Calculations on an O atom (bonded to 1 H at 0.97 Å, 1 Zn at 2.12 Å and 2 In at 2.16 to 2.26 Å; bonded to the added H; 2.1 Å into the amorphous InGaZnO4 from the interface) at a Ga vacancy with added 2 H (charge +1; 2.1 Å into the amorphous InGaZnO4 from the interface) in a stack of amorphous SiO2 on amorphous InGaZnO4 with HSE06 hybrid DFT (remark: one small model of the interface; includes a wider rearrangement of the stack; an unsure alignment; atoms move off their sites) yield a q$_{IAO}$(O) in the ground state of -0.84 e.
With HSE06 hybrid DFT, we obtain for an O atom (bonded to 4 Al at 1.84 to 1.90 Å; 4.4 Å from the defect's centre; 3.5 Å into the amorphous Al2O3 from the interface) at an O vacancy (charge +2; 5.1 Å into the amorphous Al2O3 from the interface) in a stack of a-HfO$_2$ on a-Al$_2$O$_3$ (remark: one small model of the interface; includes a wider rearrangement of the stack) a q$_{IAO}$(O) in the ground state of -0.86 e.